When a beryllium–chlorine defect pair (Be(Si)–Cl(C)) in 4H-SiC (4H polytype, charge -1, on the Si site with 4 C at 1.88 to 1.89 Å and the C site with 4 Si at 1.88 to 1.90 Å, atom: Cl with 3 Si at 2.20 to 2.64 Å and 1 Be at 2.22 Å, part of the defect) is calculated with r²SCAN ΔSCF (remark: such values missed their lab check, which had only other elements), the Cl 2p BE shift referenced to the chlorine-on-carbon defect with charge +3 is -2.30 eV, the Cl 2p initial-state CLS vs. Cl_C (q = +3) is -2.44 eV and the final-state component of the Cl 2p CLS (vs. Cl_C with q = +3) is 0.14 eV.